Calculated properties

crystal, space group, system, functional, remark, result
conversion of hexafluoroacetylacetonate and NH3 to hexafluoroacetylacetone (enol) and NH2 on rhodium (211) (all species adsorbed), -, "Hhfac: hexafluoroacetylacetone (enol), hfac: hexafluoroacetylacetonate", harmonic transition-state theory on RPBE//rev-vdW-DF2, a lower minimum lies just before the saddle, "200 °C forward rate constant per site at unit coverages, log10(k/s⁻¹) 1.8; 300 °C forward rate constant per site at unit coverages, log10(k/s⁻¹) 3.5; 400 °C forward rate constant per site at unit coverages, log10(k/s⁻¹) 4.7"
gaseous PHMe2⁺, -, "doublet, cation of: dimethylphosphine", ωB97X-D3(BJ), -, net Hirshfeld charge on the P atom 0.50 e; Hirshfeld charge of the monatomic H ligand on the P center 0.08 e; net Hirshfeld charge of each methyl (CH3) ligand 0.21 e; Hirshfeld spin density on P 0.76; Hirshfeld ρs of the terminal H at the central P 0.04; Hirshfeld fragment spin population per methyl ligand 0.1
H-covered Si(001)-2×1, -, "reaction SiH4(g) + H* → SiH3* + H2(g) (exchange with a surface group; the two bonds swap partners) at a surface Ge atom next to Si, 2.36 nm² cell", ωB97M-V//r2SCAN+rVV10 with a CCSD(T) cluster correction, not checked against measurements, "ΔE_ads before reaction (negative if bound) -0.26 eV; energy of reaction between isolated reactants and isolated products -0.28 eV; product-complex energy relative to the separated reactants (products adsorbed, not yet desorbed) -0.32 eV; desorption energy of the gaseous product 0.04 eV"
4H-SiC (P63mc) with Sb on 2.08% of the C sites (1.0×10²¹ cm⁻³), -, "periodic array of neutral dopants, site beside 4 Si (hexagonal), at the undoped r2SCAN lattice, site symmetry 3m, no spin-orbit coupling", DFT-r2SCAN, "not checked against measurements; another form is close in energy, and other methods may prefer it", dopant-induced energy shift of the lowest-lying state split from the valence-band edge -0.354 eV; lowest-sublevel spectral weight of the split valence band edge Ev 32 %; doping-induced shift of the second-lowest sublevel of the split valence band edge 0.249 eV; share of the valence-band-edge spectral weight in the second-lowest split level 62 %
the reactant complex of the gas-phase addition MoO2Br2 + N2H4 → MoO(NH2NH)(OH)Br2, -, singlet, PW6B95-D3(BJ)//ωB97X-D3(BJ), not checked against measurements, enthalpy change from the free reactants at 298 K -76.7 kJ mol⁻¹
pre-reaction complex of the gas-phase protolysis WOF4 + N2H4 → WO(NH2NH)F3 + HF, -, spin singlet, PBE0-D3(BJ)//ωB97X-D3(BJ), not checked against measurements, enthalpy change from the free reactants at 298 K -105.2 kJ mol⁻¹
amorphous InGaZnO_x (In/Ga/Zn molar ratio 1/3/6), -, "Zn atom (bonded to 4 O; 3.48 Å from the defect) at an O vacancy holding one H (charge -1; as H on metal; the missing O was bonded to 1 In and 2 Zn; nearest metals Zn at 1.8 Å, In at 2.1 Å, Zn at 2.8 Å, Zn at 2.8 Å and Zn at 3.0 Å)", DFT-r2SCAN, "such values missed their lab check; a learned potential made the glass; it may ionize in a larger cell; metals trap two of the electrons, and in HSE06 such forms are almost never as stable as charge +1", C_Q(⁶⁷Zn) 24.7 MHz; asymmetry parameter of the nuclear quadrupole interaction 0.51
OH adsorbate on Ni-terminated δ-Ni2Si(100) (lattice axes b < a < c), -, -, rev-vdW-DF2, -, nearest-neighbour O_ads–Si_surf distance 1.76 Å; nearest-neighbour O_ads–Ni_surf distance 2.06 Å; d(O–H) in the adsorbate 0.98 Å
zincblende gallium arsenide, -, "Cr-on-Ga substitution, μ_tot(q = +1) = 2 μB, μ_tot(q = 0) = 3 μB", HISS, "may be a broken-symmetry spin state; such barriers missed their lab check, and real ones can be far lower", "classical hole trapping barrier from configuration-coordinate potential energy curves, defect charge 0 before capture 0.02 eV; hole capture barrier from Marcus theory (initial charge state 0) 0.02 eV"
S substituting for Si at the coincidence interface of tetragonal WSi2(110) with Ti-terminated TiN(111), -, "A = 0.71 nm² per solute, coincidence lattice of 4:9 surface meshes, azimuthal rotation 0.2°, TiN strained by 1.2% and 0.4%", DFT-r2SCAN, "not checked against measurements; an idealized interface, with no sites tried inside the TiN", energy change on moving the solute from a substitutional site in bulk WSi2 to the most stable segregation site -1.68 eV
"fluorinated alpha-Al2O3(0001), 15.3 F/nm²", -, "reaction Al(Me2amd)3* → Al vacancy + Al(Me2amd)3(g) (Me2amd = N,N'-dimethylacetamidinate) at a top Al atom (originally bonded to 3 O and 3 F), 1.37 nm² supercell", ωB97M-V//r2SCAN+rVV10, not checked against measurements; a state may be metastable, desorption energy of the volatile etch product 1.01 eV
"magnesium- and zirconium-codoped wurtzite AlN, with 16.7% and 16.7% of cation sites occupied, respectively", -, "(0001) layer biaxially strained by -2%, one Al32Mg8Zr8N48 quasirandom cell, no configurational averaging", r2SCAN+rVV10, not checked against measurements, a 3.178 Å; unit-cell dimension along the c axis 5.137 Å
the gas-phase reaction Se(nPr)Cl → SeCl + nPr, -, -, CCSD(T)//PBE0-D3(BJ), -, bond dissociation enthalpy at 298 K 261.9 kJ mol⁻¹
2H-WS2, P63/mmc, Y on W's site, G0W0 from r2SCAN + r2SCAN+rVV10 relaxation energies, less sure for a partly filled d or f shell; the carriers may be the host's own; not converged with the cell's size; not checked against measurements, (-2/-1) charge transition level above the VBM 0.97 eV
unsupported 4-cation-layer (111) slab cleaved from ferroelectric o-HfO2 (Pca21), -, "bare slab, polar direction along c", HSE06 on r2SCAN+rVV10 geometries, this method missed its lab check; the k-mesh can miss a band edge, bulk-referenced IP on the positive side of the polarization 7.18 eV; ionization energy from the bulk VBM at the negative polar surface 9.05 eV
amorphous In-Ga-Zn oxide (In:Ga:Zn = 4:1:1), -, "12 Zn atoms, defect-free, quenched sample 3", r2SCAN with semicore states, such values missed their lab check; a learned potential made the glass, mean absolute ⁶⁷Zn NQCC (C_Q) over all Zn nuclei 22.4 MHz; average magnitude of C_Q(⁶⁷Zn) for the 9 Zn atoms bonded to 4 O 21.4 MHz; average magnitude of C_Q(⁶⁷Zn) for the 3 Zn atoms bonded to 5 O 25.4 MHz
gas-phase dissociation MoO2(NEt2)⁻ → MoO2⁻ + NEt2, -, -, ωB97M-V//ωB97X-D3(BJ), not checked against measurements, E_diss at 0 K 3.37 eV
the gas-phase dissociative electron attachment e⁻ + HfF3Cl → HfF2Cl + F⁻, -, -, CCSD(T)//ωB97X-D3(BJ), not checked against measurements, thermochemical threshold at 0 K 3.58 eV
"clean, fully strained Si0.75Ge0.25(001)-2×1, lattice-matched in plane to Si (strain −1.0%)", -, "reaction AsH3(g) → AsH2* + H* (dissociative adsorption; AsH2 goes to the Si atom and H to the Ge atom) at the two atoms of one dimer (bare Si and bare Ge), 2.36 nm² supercell", transition-state theory on RPBE//r2SCAN+rVV10, r2SCAN+rVV10 missed its lab check on barriers; one random arrangement of the alloy, "log k (base 10, s⁻¹) referenced to the adsorbed state, T = 800 °C 9.7"
amorphous InGaZnO4 quenched at 3 K/ps, -, "O atom (bonded to 1 Ga and 2 Zn; 2.82 Å from the defect) at an O vacancy holding two H (charge 0; as two H on metals; the missing O was bonded to 1 In, 1 Ga and 1 Zn; nearest metals Zn at 2.1 Å, In at 2.1 Å, Zn at 2.7 Å, Ga at 3.0 Å and Ga at 3.1 Å)", HSE06 on r2SCAN geometries, such values missed their lab check; a learned potential made the glass, NQCC C_Q for ¹⁷O 5.02 MHz
β-Ga2O3 (C2/m) containing Ti_Ga defects at 9.5×10²⁰ cm⁻³ (2.5% of all Ga sites), -, "neutral dopants periodically arranged on sites with 6-fold oxygen coordination, undoped lattice constants from r2SCAN, SOC omitted", DFT-r2SCAN, "not checked against measurements; dopant states pin the Fermi level, so the carrier count is an estimate", mean energy of the second-lowest majority-spin Ti d level in the conduction band (above the valence band edge) 4.49 eV; bottom of the second-lowest majority-spin Ti d level in the conduction band (above the valence band edge) 4.32 eV; top of the second-lowest majority-spin Ti d level in the conduction band (above the valence band edge) 4.71 eV; filling of the second-lowest majority-spin Ti d level in the conduction band 0.0 %; share on Ti of the second-lowest majority-spin Ti d level in the conduction band 78 %
amorphous indium zinc oxide with an atomic In:Zn ratio of 1:2, -, "H atom (of a hydroxyl; nearest O at 1.010 and 1.58 Å; its O has Zn at 2.02 Å (which has 4 O), In at 2.16 Å (5 O), In at 2.34 Å (6 O)) at interstitial H (charge +1; as a hydroxyl; nearest metals Zn at 2.4 Å, Zn at 2.6 Å, Zn at 2.6 Å, In at 2.7 Å and In at 2.8 Å)", LAK on r2SCAN geometries, "such values missed their lab check, which had only other elements; a learned potential made the glass", nuclear quadrupole coupling constant C_Q of ²H 0.167 MHz; asymmetry parameter of the nuclear quadrupole interaction 0.08
gaseous MoCl2Br2⁺, -, "doublet, cation of: dibromodichloromolybdenum", ωB97X-D3(BJ), -, net Hirshfeld charge on the Mo atom 0.69 e; Hirshfeld net atomic charge on each chlorine 0.04 e; Hirshfeld net atomic charge on each bromine 0.11 e; Hirshfeld spin density on Mo 0.74; Hirshfeld atomic spin population of each Cl 0.05; Hirshfeld atomic spin population of each Br 0.08
"AlN(10-10), bare before modification, with each of 3.2 N per nm² replaced by 3 Cl", -, "reaction N(surface) + 3 HCl(g) → 3 Cl(surface) + NH3(g), 0.93 nm² supercell", rev-vdW-DF2//r2SCAN+rVV10, not checked against measurements, "mean ΔE_rxn from zero up to this coverage -3.98 eV; coverage-averaged reaction energy, 2.2 nm⁻² → this coverage -2.51 eV"
one Y atom on free-standing pristine graphene, -, -, RPBE on r2SCAN+rVV10 geometries, not checked against measurements; assumes that the spin changes freely, penetration barrier through the sheet from the landing site 7.92 eV
"NH2/NH-terminated amorphous Si3N4 (4.3 NH2/nm², 4.3 NH/nm²)", -, "reaction [CH3O3S]* + HfCl4 → Cl* + [CH3O3S]HfCl3 at a full inhibitor layer of methanesulfonic acid (bound by MeSO3H + NH2* → CH3SO3* + NH3; 3.4 per nm²), cell footprint 1.16 nm², gas pressure set to 10 Pa", transition-state theory on r2SCAN+rVV10, "not checked against measurements; from a constrained structure, not a true saddle; its edge-sharing tetrahedra may be unusually reactive; one patch of a glass that a learned potential made; the slab has a lower form; with estimated vibrations", "Arrhenius activation energy of the surface reaction starting from the adsorbed state at 250 °C 2.01 eV; log10(A / s⁻¹) for the reaction from the adsorbed state at 250 °C 13.1; log10 of the first-order rate constant for reaction of the adsorbed species, in s⁻¹, at 250 °C -6.3; log kb (base 10, backward reaction, s⁻¹) at 250 °C 2.0; log10 of the reaction probability per impingement at T = 250 °C -10.1"
Al3Ti (titanium trialuminide), "I4/mmm, #139", "Cl-on-Al substitution, 2b sublattice of Al, Strukturbericht D0_22", DFT-r2SCAN, not checked against measurements, ΔEf relative to the most stable Cl site (Al-rich limit set by E_f = 0 for a native defect) 0.40 eV; ΔEf relative to the most stable Cl site (Ti-rich limit set by E_f = 0 for a native defect) 0.00 eV; relative formation energy of Cl (most stable site = 0) at chemical potentials midway between the two limits 0.00 eV
otherwise clean In0.5Ga0.5P(110), -, "reaction H* + H* → H2(g) (recombinative desorption) at two bonded surface atoms (Ga-H and P-H), 1.36 nm² cell", transition-state theory on ωB97M-V//r2SCAN+rVV10, r2SCAN+rVV10 missed its lab check on barriers; a higher saddle may lie on the way; one random arrangement of the alloy, lg(k/s⁻¹) at 400 °C -0.3; lg(k/s⁻¹) at 550 °C 2.2; lg(k/s⁻¹) at 700 °C 3.9
the gas-phase dissociation CFClBrI⁻ → CFClBr⁻ + I, -, -, ωB97M-V//ωB97X-D3(BJ), not checked against measurements, E_diss at 0 K 1.22 eV
the gas-phase dissociative ionization e⁻ + SOF2 → SF2 + O⁺ + 2 e⁻, -, -, B2GP-PLYP-D3(BJ)//ωB97X-D3(BJ), not checked against measurements, thermochemical threshold at 0 K 19.11 eV
clean GaN(10-10) surface, -, "ordered monolayer of the thiol C12H26S (R-SH → RS* + H*, R = dodecyl, H* on a surface anion), grafting density 2.43 molecules/nm², 2 per simulation cell", rev-vdW-DF2, this kind of calculation missed its lab check; such tilts were far too large, average tilt of the tails away from the perpendicular to the surface 63.5 °
the reaction SiCl2CH3* → SiClCH3* + Cl* on Ir(111), -, -, RPBE//rev-vdW-DF2, not checked against measurements, "reaction energy relative to isolated adsorbed species, without coadsorbate interactions -0.20 eV"